Relaxed structures from a DFT study of SiC (P63mc); 6H polytype, in shear on (10-10) along [-12-10]

They can include metastable forms, forms that only their symmetry keeps from distorting, and reference structures, such as a clean host or a free molecule. Many lattices were held, and may come from another functional.

The crystal (SiC), relaxed in r2SCAN with its shear strain held at 1.4% and its other strains free:
{"group": "P2_1", "cell": {"a": 3.059, "b": 15.102, "c": 3.077, "beta": 119.39}, "sites": [["C", "2a", 0.0004, 0.3747, 0.9945], ["C", "2a", 0.3331, 0.0418, 0.6683], ["C", "2a", 0.3333, 0.7083, 0.6685], ["Si", "2a", 0.0003, 0.5, 0.9964], ["Si", "2a", 0.3331, 0.8333, 0.67], ["Si", "2a", 0.3333, 0.1668, 0.6668]]}

The crystal (SiC), relaxed in PBEsol with its shear strain held at 1.4% and its other strains free:
{"group": "P2_1", "cell": {"a": 3.062, "b": 15.115, "c": 3.08, "beta": 119.39}, "sites": [["C", "2a", 0.0004, 0.3747, 0.9942], ["C", "2a", 0.3332, 0.0418, 0.6685], ["C", "2a", 0.3332, 0.7083, 0.6686], ["Si", "2a", 0.0003, 0.5, 0.996], ["Si", "2a", 0.333, 0.8333, 0.6702], ["Si", "2a", 0.3333, 0.1668, 0.6669]]}

The crystal (SiC), relaxed in PBEsol with its shear strain held at 35% and its other strains free:
{"group": "P2_1", "cell": {"a": 2.845, "b": 14.62, "c": 2.918, "beta": 100.64}, "sites": [["C", "2a", 0.1364, 0.3735, 0.8601], ["C", "2a", 0.2844, 0.0407, 0.711], ["C", "2a", 0.2912, 0.707, 0.7117], ["Si", "2a", 0.1058, 0.5017, 0.8902], ["Si", "2a", 0.2534, 0.8341, 0.7413], ["Si", "2a", 0.3208, 0.168, 0.6846]]}

The crystal (SiC), relaxed in RPBE with its shear strain held at 1.4% and its other strains free:
{"group": "P2_1", "cell": {"a": 3.09, "b": 15.251, "c": 3.108, "beta": 119.39}, "sites": [["C", "2a", 0.0004, 0.3747, 0.9946], ["C", "2a", 0.3332, 0.0418, 0.6682], ["C", "2a", 0.3332, 0.7083, 0.6685], ["Si", "2a", 0.0003, 0.5, 0.9964], ["Si", "2a", 0.3331, 0.8333, 0.67], ["Si", "2a", 0.3333, 0.1668, 0.6668]]}
